amorphous La2O3, interstitial B, mean over sites by DFT-r2SCAN (remark: the same calculation in HSE06 failed its lab check; a learned potential made the glass) → (+3/+2) triple donor level above the valence band 3.06 eV, (+2/+1) double donor level above the valence band 3.13 eV, (+3/+1) transition level above the valence band 3.09 eV
glassy Hf₁₆.₆₇Si₁₆.₆₇O₆₆.₆₇, C interstitial defect (Cᵢ), mean across sites by DFT-HSE06 (remark: this method failed its lab check; a learned potential made the glass) → (+2/0) transition level above the valence band 3.28 eV, (+2/0) transition level below the conduction band 2.66 eV, (0/−2) transition level above the valence band 3.93 eV, (0/−2) transition level below the conduction band 2.01 eV, (−1/−3) transition level above the valence band 4.48 eV, (−1/−3) transition level below the conduction band 1.46 eV